DFT results

With HSE06 without dispersion (on r2SCAN+rVV10's structures), we obtain for ZnS2 (P63/mmc) (scheme: MBD-FI, parts: layers) an exfoliation energy (HSE06, no vdW correction) of -0.2 meV/Å^2.